DFT results

Crystal; Case; Method; Remark; C_Q(¹⁷O) [MHz]; EFG tensor asymmetry
InGaZnO4 in a low-density amorphous state at 4.75 g/cm³; "O atom (bonded to 1 In, 1 Ga and 1 Zn; 2.90 Å from the defect) at an O vacancy holding one H (charge -1; as H on metal; the missing O was bonded to 2 In and 1 Ga; nearest metals Ga at 1.8 Å, In at 2.2 Å, Zn at 2.7 Å, Ga at 3.0 Å and In at 3.2 Å)"; r2SCAN; "such values missed their lab check; a learned potential made the glass; it may ionize in a larger cell; metals trap two of the electrons, and in HSE06 such forms are almost never as stable as charge +1"; 5.21; 0.24